DFT results

CrTiN2 (R-3m, #166)
functional: r2SCAN
magnetic moment: 0.51 μB per atom

R-3m NaHoS2(10-14) on I-4 Cu2ZnSnS4(001)
functional: r²SCAN+rVV10
shortest distance across: 2.37 Å

BaMg3Ge2 (C2/m, #12), partner: Al(111)
functional: a learned potential, on a structure that it relaxed and DFT didn't
work of adhesion to Al(111) by a learned potential, on a structure that it relaxed and DFT didn't: 0.88 J/m²

junction between MgZnO (Mg fraction 0.25) and ZnO on a (10−10) GaN substrate
functional: HSE06 with spin–orbit coupling
remark: this method failed a lab check: barrier for holes
hole barrier from the first layer into the second: -0.237 eV

film of monoclinic Nb2Se3(10-1) on cubic YN(100)
functional: r²SCAN+rVV10
shortest distance across: 2.91 Å
interface dipole: 1.28 eV

cubic IrP3(110) covered by cubic TiPtGe(110)
functional: r²SCAN+rVV10 with HSE06 band edges
valence offset (film less substrate): -0.668 eV
conduction offset (film less substrate): 0.141 eV

tetragonal Ba4Sb2O(001) covered by cubic In2O3(100)
functional: r²SCAN+rVV10 with HSE06 band edges
valence offset (film less substrate): -3.03 eV
conduction offset (film less substrate): -1.38 eV

film of cubic Al(100) on orthorhombic InVO4(011)
functional: r²SCAN+rVV10
shortest distance across: 1.77 Å
interface dipole: -0.790 eV

film of monoclinic MoTe2(001) on tetragonal CrO2(110)
functional: r²SCAN+rVV10
work of separation: 0.726 J/m²
shortest distance across: 1.99 Å
contact potential: -1.29 eV

Ba3Zr2O7 (I4/mmm, #139)
functional: evGW0
calculated band gap: 5.44 eV

film of cubic ZrRh3(110) on tetragonal CuAlS2(101)
functional: r²SCAN+rVV10
remark: this method failed a lab check: work of separation
work of separation: 2.20 J/m²

MnCo2Ga8 (Cmmm, #65)
functional: r2SCAN
bulk modulus: 91 GPa

ZnPS3/In2Se3-up van der Waals heterostructure
functional: r²SCAN+rVV10 with HSE06 band edges
remark: this method failed a lab check: barrier for holes
hole barrier from the lower sheet into the upper: -0.107 eV

Mo(111)/WS2 monolayer
functional: r²SCAN+rVV10 with HSE06 band edges
remark: this method failed a lab check: a barrier's change between two contacts, against spectra
electron barrier: 0.660 eV
hole barrier: 1.41 eV

InAlP2(110) covered by CaSi
functional: r²SCAN with HSE06 band edges
remark: this method failed a lab check: a barrier's change between two contacts on one III–V crystal; this method failed a lab check: a barrier's change between two nitrides or other such compounds on Si or Ge
electron barrier: 1.00 eV
hole barrier: 1.23 eV

CuC2NH2Br homobilayer
functional: r²SCAN+rVV10
work of separation: 0.275 J/m²
shear stiffness: 13.5 GPa/nm
gap between the layers' outermost nuclei: 1.98 Å

film of cubic CuAu3(111) on hexagonal Ru(0001)
functional: r²SCAN+rVV10
work of separation: 3.62 J/m²
shortest distance across: 2.74 Å
contact potential: 0.206 eV

P-3m1 BaMg2P2(10-11) on I-42d AgGaSe2(110)
functional: r²SCAN+rVV10 with HSE06 band edges
valence offset (film less substrate): 0.441 eV
conduction offset (film less substrate): 0.808 eV

P-3m1 TiSe2(0001) on C2/c Nb2O5(001)
functional: r²SCAN+rVV10
remark: this method failed a lab check: work of separation
work of separation: 0.224 J/m²

film of rhombohedral Bi(01-12) on rhombohedral Ba3V2O8(0001)
functional: r²SCAN+rVV10
remark: this method failed a lab check: work of separation
work of separation: 0.331 J/m²

rhombohedral RbNdS2(10-14) contacted by monoclinic CuAl(11-2)
functional: r²SCAN+rVV10 with HSE06 band edges
remark: this method failed a lab check: a barrier's change between two metals on one substrate; 4f levels left out
electron barrier: 0.725 eV
hole barrier: 2.35 eV

MgSe/ZnTe on ZnSe0.25Te0.75(001)
functional: HSE06 with spin–orbit coupling
electron barrier from the first layer into the second: 0.367 eV
hole barrier from the first layer into the second: -1.84 eV
calculated first layer's gap: 3.49 eV
calculated second layer's gap: 2.01 eV

film of orthorhombic Nb2B3(010) on hexagonal Ru(0001)
functional: r²SCAN+rVV10
work of separation: 4.77 J/m²
shortest distance across: 2.46 Å
contact potential: -1.07 eV

film of cubic Nb3Te(110) on rhombohedral NaInSe2(01-12)
functional: r²SCAN+rVV10
remark: this method failed a lab check: work of separation
work of separation: 2.98 J/m²

film of tetragonal SmSF(001) on hexagonal InN(10-10)
functional: r²SCAN+rVV10
work of separation: 0.940 J/m²
shortest distance across: 2.45 Å
interface dipole: 1.64 eV

cubic InAs(100) contacted by tetragonal CuMnAs(001)
functional: r²SCAN+rVV10 with HSE06 band edges
remark: this method failed a lab check: a barrier's change between two metals on one substrate
electron barrier: -0.0611 eV
hole barrier: 0.352 eV

film of cubic Na(111) on trigonal Sc2C(0001)
functional: r²SCAN+rVV10
work of separation: 0.998 J/m²
shortest distance across: 3.43 Å
contact potential: -1.59 eV

film of rhombohedral Sr2NBr(0001) on hexagonal MoSe2(0001)
functional: r²SCAN+rVV10
work of separation: 0.173 J/m²
shortest distance across: 3.59 Å
interface dipole: -0.101 eV

film of cubic NaCl(100) on monoclinic TaON(111)
functional: r²SCAN+rVV10
work of separation: 0.430 J/m²
shortest distance across: 2.34 Å
interface dipole: -0.941 eV

film of cubic KCl(100) on cubic Si(100)
functional: r²SCAN+rVV10
work of separation: 0.326 J/m²
shortest distance across: 2.27 Å
interface dipole: -1.72 eV

P63/mmc C(0001) on P2/c ScTaO4(010)
functional: r²SCAN+rVV10
shortest distance across: 2.98 Å
interface dipole: -0.305 eV

CdTe(001) covered by TiGe2
functional: r2SCAN
interface energy: 0.893 J/m²